Computed values

## Co<sub>2</sub>AgAl<sub>3</sub> intermetallic (space group P4/mmm, no. 123)
SevenNet-l3i5 (machine-learned potential) results
bulk modulus: 118 GPa

## Ga<sub>3</sub>AlPAs<sub>3</sub> (space group P3m1, no. 156), S replacing P, sublattice concentration 1/4
DFT-PBEsol results
remark: doubtful
net spin moment of the cell: 0.167 μB
largest spin moment on one atom: 0.011 μB

## zinc vanadium oxide Zn<sub>3</sub>V<sub>2</sub>O<sub>8</sub> (space group Cmce, no. 64), Ag replacing vanadium, sublattice concentration 1/4
DFT-HSE06 results
substitution energy: 13.43 eV

## V<sub>3</sub>Mo<sub>2</sub> intermetallic (space group R-3m, no. 166)
DFT-r2SCAN results
density of states within about 0.4 eV of the Fermi level: 0.918 states/eV per atom